DFT results

At the ωB97M-V without VV10//ωB97X-D3(BJ) level, gaseous B(CH2SiMe3)Cl2 (name: dichloro(trimethylsilylmethyl)borane) shows a μ_tot of 2.14 D. At the r2SCAN+rVV10//rev-vdW-DF2 level, the reaction Ru(Cp)* + O* → Ru* + cyclo[CH(O)CHCHCHCH]* on Ru(0001) (remark: this method puts whole depositions too far uphill) shows an energy change of the surface reaction, each species adsorbed on its own of 1.56 eV. According to LAK on r2SCAN geometries, a Zn atom (bonded to 4 O; 2.78 Å from the defect) at interstitial H (charge -1; as H on metal; nearest metals Zn at 1.7 Å, In at 1.8 Å, Zn at 2.7 Å, Zn at 2.8 Å and Zn at 2.8 Å) in amorphous In-Zn oxide (In:Zn = 1:1) (remark: such values missed their lab check; a learned potential made the glass; usually not the lowest form at this charge) has a C_Q(⁶⁷Zn) of 23.2 MHz. At the HSE06 on r2SCAN geometries level, an In atom (neighbours O at 2.10, 2.11, 2.14, 2.17, 2.21 and 2.34 Å; nearest metal Zn at 3.12 Å; 2.91 Å from the defect) at interstitial H (charge 0; as H on metal; nearest metals Zn at 1.8 Å, Zn at 1.9 Å, Zn at 2.4 Å, In at 2.6 Å and In at 2.9 Å) in amorphous In-Zn-O with In:Zn = 2:1 (remark: a learned potential made the glass; the structure isn't a minimum in HSE06; this method's Ga and In couplings were 30 to 70% too small in two measured radicals; the isotropic part lacks core polarization; this form is never the stable one in HSE06) shows an isotropic hyperfine constant A_iso of ¹¹⁵In of -44.6 MHz, a principal ¹¹⁵In hyperfine coupling constant of least magnitude of -43.5 MHz, a ¹¹⁵In hyperfine interaction along the principal axis of second-strongest coupling of -44.1 MHz and a largest-magnitude principal value of the ¹¹⁵In hyperfine tensor of -46.3 MHz. According to rev-vdW-DF2//r2SCAN+rVV10, tetrakis(dimethylamido)hafnium adsorbed on a full inhibitor layer of butylphosphonic acid (bound by BuPO3H2 → PC4H10O3* + ½ H2; 5.4 per nm²) on clean Cu(111) (lateral cell area: 1.48 nm²) (remark: not checked against measurements) has a molecular adsorption energy (negative if bound) of -0.48 eV. At the RPBE on rescaled r2SCAN geometries level, an isolated [001] nanowire with a diameter of 1.72 nm, made of tetragonal Al₂Cu (I4/mcm) (modeled as a periodic Al₅₂Cu₂₆ cell of 78 atoms) shows a N(E_F) of 0.440 states/(eV atom). According to PBEsol + Boltzmann transport with a constant mean free path, tetragonal Ru₂CaGe₂ (I4/mmm) (structure optimized with r2SCAN) (remark: the same calculation in r2SCAN missed its lab check; so anisotropic that a polycrystal's value can lie far from the mean) has an effective carrier density derived from the magnitude of the averaged Hall coefficient at 295 K of 1.02 ×10²² cm⁻³ and a 295 K Hall mobility per nm of MFP of 2.78 cm2/V·s. According to HSE06 ΔSCF on r2SCAN+rVV10 geometries, a surface Al atom (bonded to 5 O and F; 3.2 Å below the surface's top heavy atom; one of 10 alike) of fluorinated α-Al2O3(1-102), with 8.2 terminal F and 8.2 bridging F per nm² (remark: its lab check passed, but had no case like this; the surface is metastable, as it has a lower form) has an Al 2p3/2 chemical shift referenced to the substrate's own Al 2p3/2 line of 0.31 eV.